When a (10-10) slab of calcium palladium aluminum germanide (Ca3PdAl3Ge2) in P-62m (film thickness 6.0 Å) is calculated with r2SCAN, the surface formation energy is 1.19 J/m².
We ran SCAN+rVV10 on the (110) surface of FeCo3Ga2 in P4/mmm (8.0 Å film) (remark: doubtful: it includes the strain energy of another functional's geometry) and found that its surface formation energy is 2.24 J/m².
We ran PBEsol on the (010) surface of TiCoAs in Pnma (5.5 Å film) and found that its surface formation energy is 2.46 J/m².
When a (110) slab of tantalum osmium antimonide (TaOsSb) in F-43m (film thickness 8.7 Å) is calculated with r2SCAN+SOC (remark: doubtful: it includes the strain energy of another functional's geometry), the surface formation energy is 2.13 J/m².
When a (100) slab of calcium titanium fluoride (CaTiF6) in C2/m (film thickness 12.3 Å) is calculated with LDA (remark: doubtful: it includes the strain energy of another functional's geometry), the surface formation energy is 0.36 J/m².
When a (10-10) slab of iridium boride (Ir2B3) in P6_3/mmc (film thickness 10.7 Å) is calculated with vdW-DF2 (remark: doubtful: it includes the strain energy of another functional's geometry), the surface formation energy is 1.38 J/m².
When a (001) slab of MnPd10 intermetallic in C2/m (film thickness 5.9 Å) is calculated with PBEsol, the surface formation energy is 2.02 J/m².
We ran AM05 on a (110) slab of Zr5Rh4Cu intermetallic in P4/mmm (film thickness 9.3 Å) (remark: doubtful: it includes the strain energy of another functional's geometry) and found that its surface formation energy is 1.79 J/m².
When a (110) slab of TiMnRh2 intermetallic in P4/mmm (film thickness 4.3 Å) is calculated with SevenNet-l3i5 (machine-learned potential), the surface formation energy is 1.43 J/m².
When a (110) slab of Cd2OTe in I-42d (film thickness 8.2 Å) is calculated with r2SCAN, the surface formation energy is 0.45 J/m².
We ran PBEsol on a (101) slab of MnAu4Ag intermetallic in P4/mmm (film thickness 6.3 Å) (remark: not the ground state) and found that its surface formation energy is 1.43 J/m².
When a (010) slab of Y4ZnGa3 intermetallic in Imm2 (film thickness 6.4 Å) is calculated with r2SCAN, the surface formation energy is 1.37 J/m².
We ran PBEsol on the (11-20) surface of NiCu3 in P-6m2 (6.2 Å film) and found that its surface formation energy is 2.14 J/m².
We ran r2SCAN+D4 on a (100) slab of CaAl4 intermetallic in I4/mmm (film thickness 4.3 Å) (remark: doubtful: it includes the strain energy of another functional's geometry) and found that its surface formation energy is 1.01 J/m².
We ran HSE06 on a (010) slab of SrAuIn intermetallic in Pnma (film thickness 7.1 Å) (remark: doubtful: it includes the strain energy of another functional's geometry) and found that its surface formation energy is 0.78 J/m².
We ran SevenNet-0 (machine-learned potential) on a (10-11) slab of hafnium nickel silicide (HfNi6Si6) in P6/mmm (film thickness 11.1 Å) and found that its surface formation energy is 1.17 J/m².
We ran PBEsol on the (10-10) surface of Ta5Mo in P-3m1 (15.9 Å film) and found that its surface formation energy is 3.12 J/m².
We ran PBEsol on a (001) slab of WRu12 intermetallic in Im-3 (film thickness 7.1 Å) and found that its surface formation energy is 3.03 J/m².
We ran PBEsol on a (11-20) slab of Ca2Cu2PAs in P-6m2 (film thickness 4.1 Å) and found that its surface formation energy is 1.13 J/m².
When a (100) slab of barium palladium silicide (BaPdSi3) in I4mm (film thickness 4.4 Å) is calculated with HSE06 (remark: doubtful: it includes the strain energy of another functional's geometry), the surface formation energy is 0.82 J/m².
When a (010) slab of magnesium mercury selenide (Mg2HgSe3) in Cc (film thickness 6.4 Å) is calculated with r2SCAN, the surface formation energy is 0.40 J/m².
When a (110) slab of Ir2PdGa3 intermetallic in P4/mmm (film thickness 6.2 Å) is calculated with PBEsol, the surface formation energy is 1.63 J/m².
When a (100) slab of calcium hafnium oxide (Ca2HfO4) in Pbam (film thickness 11.4 Å) is calculated with r2SCAN, the surface formation energy is 1.56 J/m².
When a (010) slab of Pt7Cu4 intermetallic in P-1 (film thickness 9.2 Å) is calculated with r2SCAN, the surface formation energy is 1.99 J/m².
When a (100) slab of V5Pd7 intermetallic in C2/m (film thickness 4.1 Å) is calculated with r2SCAN (remark: doubtful: the cells may be in different spin or electronic states, so their differences needn't come from the stated change), the surface formation energy is 1.90 J/m².
When a (100) slab of VRh intermetallic in Cmmm (film thickness 11.5 Å) is calculated with r2SCAN+SOC, the surface formation energy is 3.11 J/m².
When the (10-11) surface of RuIr3 in P63/mmc (9.6 Å film) is calculated with LDA (remark: doubtful: it includes the strain energy of another functional's geometry), the surface formation energy is 3.33 J/m².
When a (001) slab of rubidium titanium selenide (RbTiSe2) in C2/c (film thickness 11.0 Å) is calculated with GAM (remark: doubtful: it includes the strain energy of another functional's geometry), the surface formation energy is 0.49 J/m².
We ran PBEsol on a (010) slab of Zr2Pt2Ga intermetallic in C2/c (film thickness 8.4 Å) and found that its surface formation energy is 1.91 J/m².
We ran HSE06 on a (110) slab of TaSi2C3 in Cmc2_1 (film thickness 14.8 Å) (remark: doubtful: it includes the strain energy of another functional's geometry) and found that its surface formation energy is 2.52 J/m².
We ran MACE-MPA-0 (machine-learned potential) on a (100) slab of Sr2In2Al intermetallic in C2/m (film thickness 10.4 Å) and found that its surface formation energy is 0.68 J/m².
We ran r2SCAN+rVV10 on a (110) slab of rock-salt PbPo (film thickness 11.6 Å) and found that its surface formation energy is 0.51 J/m².